- CdBe4Te5 [I-4m2]: r²SCAN+rVV10 and r²SCAN largest shear thickness coupling k2 0.3 %, largest clamped film e31f 0.13 C/m², largest harvesting figure 0.2 GPa
- melilite-type Pr2Be2GeO7: r2SCAN meta-GGA largest shear thickness coupling k2 0.6 %, largest clamped film e31f 0.26 C/m², largest harvesting figure 0.73 GPa
- gamma-NaAlO2: r2SCAN meta-GGA largest shear thickness coupling k2 0.0 %, largest clamped film e31f 0.04 C/m², largest harvesting figure 0.03 GPa
- wurtzite MgTe [P63mc]: r²SCAN+rVV10 and r²SCAN largest shear thickness coupling k2 2.7 %, largest clamped film e31f 0.24 C/m², largest harvesting figure 0.9 GPa
- ordered Cd0.5Zn0.5Se0.5S0.5 [P3m1]: r2SCAN meta-GGA largest shear thickness coupling k2 2.2 %, largest clamped film e31f 0.27 C/m², largest harvesting figure 0.91 GPa
- rippite (KNbSi2O7): r2SCAN meta-GGA largest shear thickness coupling k2 9.9 %, largest clamped film e31f 0.60 C/m², largest harvesting figure 4.7 GPa
- Ga2SiS [I-42d]: r2SCAN meta-GGA largest shear thickness coupling k2 2.7 %, largest clamped film e31f 0.42 C/m², largest harvesting figure 1.4 GPa
- ordered In0.25Ga0.75N [P-43m]: r2SCAN meta-GGA largest shear thickness coupling k2 1.5 %, largest clamped film e31f 0.44 C/m², largest harvesting figure 2.0 GPa